Calculated properties

Calculations on the reaction Si-N + H2S → Si-SH + H-N of one molecule with one Si-N bond in non-crystalline Si<sub>2</sub>N<sub>2</sub>O (attack at Si bearing 1 O and 3 N, one 1.73 Å bond chosen as representative, leaving N attached to 3 Si with its other bonds 108° and 111° from it) with PBE0-D3(BJ) on r2SCAN+rVV10 geometries (remark: a learned potential made the glass) yield a calculated Γ-point band gap of the cell before the molecule is introduced of 5.91 eV and a calculated supercell band gap at Γ with the unreacted molecule nearby of 5.70 eV. Calculations on the reaction O-H* + TiCl4 → O-TiCl3* + HCl (first ligand exchange) on GaN (0001) terminated by OH on 75% of the top Ga sites and H<sub>2</sub>O on the other 25% (1.05 nm² surface cell) with RPBE//r2SCAN+rVV10 (remark: not checked against measurements; the polar slab has an unscreened field) yield a reaction energy at the most stable site found, from separated reactants to separated products of 0.01 eV. Calculations on the gas-phase protolysis NbH3Cp2 + HCOOH → NbH3(HCOO)Cp + CpH with ωB97M-V//ωB97X-D3(BJ) (remark: this method missed its lab check on activation energies; part of the path wasn't followed, so the barrier may be higher) yield an activation enthalpy ΔH‡ at 298 K for the singlet pathway from isolated reactants of 161.0 kJ mol⁻¹. With r2SCAN+rVV10 with HSE06 band edges, we obtain for C<sub>S</sub> in Ge<sub>4</sub>SeS<sub>3</sub> in #2 (ordered alloy, Wyckoff position 2i, coordinated by 3 Ge at an average distance of 2.43 Å) an E<sub>ZPL</sub> (electron capture, initial charge -1) of 1.16 eV, a relaxation energy E<sub>rel</sub> (electron capture, initial charge -1) of 0.23 eV, an average phonon energy for electron capture in charge state -1 of 27 meV, a lower-bound Huang-Rhys factor for capture of an electron by the defect with charge -1 of 8.6, a classical barrier for nonradiative electron capture in the -1 charge state of 0.92 eV and a full width at half maximum of the emission band at room temperature for electron capture at charge -1 of 0.27 eV. With PBEsol, we obtain for the (v<sub>S</sub> + C<sub>S</sub>) complex in 2H-MoS<sub>2</sub> (2H, lattice at experimental values, defect charge -1, symmetry Cs, approximately C3v) an average distance between the defect C atom and 3 neighboring Mo atoms of 1.965 Å. With ωB97M-V//r2SCAN+rVV10, we obtain for the reaction Y* + 3 HCl(g) + en(g) → Y vacancy holding 3 H + YCl3(en)(g) (en = ethylenediamine) at a top Y atom (originally bonded to 5 O) on (111)-oriented bixbyite Y<sub>2</sub>O<sub>3</sub> with a clean surface (1.94 nm² surface cell) (remark: not checked against measurements) an overall reaction energy per atom removed of -2.53 eV. Calculations on the reaction Al(C2H5)2(EtCp)* → Al(C2H5)2* + (EtCp)* on Al-terminated Ni2Al3(10-11) with harmonic transition-state theory on RPBE//rev-vdW-DF2 (remark: an adsorbate's ring lies on the surface, and has nearly left its metal) yield a log10(k<sub>f</sub>/s⁻¹) at 200 °C of 12.9, a log10(k<sub>f</sub>/s⁻¹) at 300 °C of 12.9 and a log10(k<sub>f</sub>/s⁻¹) at 400 °C of 12.9. With HSE06, we obtain for Se<sub>O</sub> in B-Nb<sub>2</sub>O<sub>5</sub> (occupying 8f with 2 Nb neighbours at an average 1.94 Å) (remark: an unsure finite-size correction; the host's gap is unsure) an ε(6+/4+) − E<sub>v</sub> of 2.52 eV and an E<sub>c</sub> − ε(6+/4+) of 1.56 eV. With LAK on r2SCAN geometries, we obtain for a Ga atom (neighbours O at 1.88, 1.89, 1.90 and 2.00 Å; H at 1.77 Å; nearest metal In at 2.96 Å; 1.77 Å from the defect) at interstitial H (charge -1; as H on metal; nearest metals Ga at 1.8 Å, In at 1.9 Å, Ga at 2.5 Å, Ga at 2.9 Å and Ga at 3.1 Å) in amorphous oxide of In and Ga in the atomic ratio 2:1 (remark: such values missed their lab check; a learned potential made the glass; usually not the lowest form at this charge) a C_Q(⁷¹Ga) of -11.4 MHz and a η (EFG) of 0.51. Calculations on F on O's site next to La on Hf's site in monoclinic HfO2 in P21/c (charge -1, spin 1/2, on the O site with 3 Hf at a mean 2.08 Å, about C1 symmetry, nucleus: Hf with 7 O at 2.05 to 2.23 Å, 3.54 Å from the atom with the most spin) with DD-PBE0 on HSE06 geometries (remark: this charge is never the stable one) yield a N↑ − N↓ in the atom's Voronoi cell of 0.011 electrons. With r2SCAN with half a core hole, we obtain for an O atom (neighbours Zn at 1.94 Å (which has 4 O), Ga at 1.95 Å (5 O), In at 2.15 Å (6 O), In at 2.24 Å (6 O)) in a-InGaZnO<sub>4</sub> (cooling rate 270 K/ps) (non-defective cell, melt-quench realization 3, spectrum broadened by 1 eV, photon energies calibrated using the experimental ZnO peak) (remark: not checked against measurements; a learned potential made the glass) a maximum cross-section σ<sub>max</sub> of the 1st of 3 O K-edge absorption peaks of 0.85 Mb, a σ<sub>abs</sub> at O K-edge peak 2 of 3 of 1.05 Mb and a maximum cross-section of the 3rd of 3 peaks in the O K-edge absorption spectrum of 0.91 Mb. With r2SCAN on r2SCAN+rVV10 geometries, we obtain for an N atom (in C2H6N; bonded to 2 C, and to Ti of the surface) of the adsorbed product of the step Sn(NMe2)4 → Sn(NMe2)3* + NMe2* on bare TiN(100) (coverage 0.86 per nm²) (remark: the product may have lower forms; the hole is probably overscreened in this small cell) an atoms-in-molecules (AIM) charge on N with the core vacancy present and its charge counted of -1.19 e and a number of electrons gained by the adsorbate on core-hole formation from Bader analysis, which overestimates the charge transfer of 0.52. With RPBE//rev-vdW-DF2, we obtain for the reaction CH3F* → CH3* + F* on Si-terminated Mo5Si3(110) (remark: a structure isn't fully relaxed) a saddle-point energy with respect to the gaseous reactant of 1.02 eV. With r²SCAN, we obtain for Y on Al's site next to a vacancy of N in wurtzite AlN in P63mc (charge +3) an avg. Bader charge (2 N sites, 3.5 Å from defect center) of -2.39 e and a Bader effective charge of an individual N atom at a distance of 5.0 Å from the defect center of -2.44 e. Calculations on CH<sub>3</sub>CCH<sub>2</sub>* → CH<sub>3</sub>CCH* + H* on Si/Ti-terminated Ti<sub>5</sub>Si<sub>3</sub>(0001) with harmonic transition-state theory on optB88-vdW//rev-vdW-DF2 (remark: the same calculation in rev-vdW-DF2 missed its lab check on barriers; the program warned about an electronic state; no saddle, as the path falls straight to the products) yield a log10 of the reverse rate constant in s⁻¹ at 300 °C, per site at unit coverages of -4.0. Calculations on the reaction Zr(Me2amd)* + 3 F* → Zr vacancy + ZrF3(Me2amd)(g) (Me2amd = N,N'-dimethylacetamidinate) at a top Zr atom (originally bonded to 6 F; already out on the surface, 6.4 Å from its lattice site) on fluorinated (-111) surface of monoclinic ZrO<sub>2</sub> with 18.0 F atoms per nm² (surface: rebuilt, cell area: 1.33 nm²) with rev-vdW-DF2//r2SCAN+rVV10 (remark: not checked against measurements; includes a rearrangement of the surface; the surface has many rebuilt forms, and lower ones may exist; the surface is metastable, as it has a lower form) yield a desorption energy of the etching product of 2.39 eV. Calculations on an H atom (neighbours In at 1.79 Å (which has 5 O), In at 1.98 Å (5 O); nearest O at 2.47 and 2.52 Å) at an O vacancy with one H 3.8 Å away (charge 0; as H on metal; the missing O was bonded to 2 In and 1 Zn; the metals nearest to the vacant site are Zn at 1.6 Å, Ga at 1.8 Å, Zn at 2.2 Å, Zn at 3.1 Å and In at 3.1 Å) in amorphous 2:1:2 indium-gallium-zinc oxide with LAK on r2SCAN geometries (remark: a learned potential made the glass; this form is never the stable one in HSE06) yield a s-like net spin within the atom's PAW radius of 0.002 electrons. With PBE0-D3(BJ)/SMD//B3LYP-D4, we obtain for the aqueous cleavage of the Si-O bond of Si(CH3)2-O in the ring Si(CH3)2O(SiH2O)3 (a cluster model of a low-k organosilicate) by acid hydrolysis with H3O⁺ (plus 3 explicit H2O, etchant conc. 1 M, proceeding associatively) (remark: this method missed its lab check; probably too high, as the hydronium must stay beside the bond) a G<sub>rel</sub> of the reactant complex (RC) at 25 °C, with the infinitely separated reactants set to zero of 30.3 kJ mol⁻¹, a Gibbs energy change at 25 °C on going from the separated reactants to transition state 1 (Si-O formation accompanied by 2 H transfers) of 102.6 kJ mol⁻¹ and a Gibbs free energy change from the separated reactants to the product complex at 25 °C of 44.6 kJ mol⁻¹. Calculations on B diffusion into the stepped Rh(211) surface (starting at the energetically preferred surface site and ending at the preferred site in the first 2.15 Å below the surface, 1.4 B atoms/nm²) with r2SCAN+rVV10 + harmonic transition-state theory on rescaled rev-vdW-DF2 geometries and vibrations (remark: not checked against measurements; the slab may have a lower magnetic state) yield a log₁₀(k/s⁻¹) at 200 °C of 0.2, a log₁₀(k/s⁻¹) at 300 °C of 2.5 and a log₁₀(k/s⁻¹) at 400 °C of 4.0. With r²SCAN, we obtain for a Ga atom (bonded to 5 O; 2.85 Å from the defect) at interstitial H (charge -1; as H on metal; nearest metals Ga at 1.6 Å, Zn at 1.8 Å, Ga at 2.8 Å, Ga at 2.9 Å and In at 3.1 Å) in amorphous In-Ga-Zn oxide (In:Ga:Zn = 1:4:1) (remark: such values missed their lab check; a learned potential made the glass; usually not the lowest form at this charge; includes a lasting rearrangement of the glass) a C_Q(⁷¹Ga) of 24.2 MHz and a η (EFG) of 0.40. Calculations on the reaction Al(hfac)Cl2* → Al(hfac)Cl* + Cl* on Al/Cu-terminated η2-CuAl(001) (axes b < c < a) (hfac: hexafluoroacetylacetonate) with RPBE//rev-vdW-DF2 (remark: this method puts whole depositions too far uphill) yield an energy change of the surface reaction, each species adsorbed on its own of -0.43 eV. Calculations on Mg-for-Si substitution at the (113) twin interface in TiSi<sub>2</sub> with the C54 structure (substituting on the most open Si site, one solute atom per 0.72 nm², with a the shortest axis and c the longest) with r²SCAN (remark: not checked against measurements) yield a solute segregation energy, referenced to a substitutional site in bulk TiSi<sub>2</sub> (negative values favour segregation) of -1.62 eV. Calculations on the reaction HCOOH* → HCOO* + H* on Ru(10-15) precovered with 1.2 dmpd per nm² (1.69 nm² cell, dmpd: 2,4-dimethylpentadienyl) with r2SCAN+rVV10//rev-vdW-DF2 (remark: the same calculation in rev-vdW-DF2 missed its lab check on clean surfaces' barriers; the clean surface's cell may differ in width) yield a change in transition-state energy from the clean surface, with both energies relative to the gas of -0.04 eV. With rev-vdW-DF2, we obtain for the reaction Si2Cl6* → 2 SiCl3* on Mo/Si-terminated tetragonal MoSi2(110) (remark: this method missed its lab check; the barrier may be too low, as DFT didn't follow the whole path; it probably has a faster way to split) an energy barrier for the surface reaction from the adsorbed initial state of 0.25 eV and a saddle-point energy with respect to the gaseous reactant of -1.86 eV.